Computed values

Within HSE, monoclinic Sr2MgO2I2 (space group C2/m) is found to have a shortest distance from Mg to its first shell of neighbours of 1.900 Å and a longest distance from Mg to its first shell of neighbours of 1.900 Å.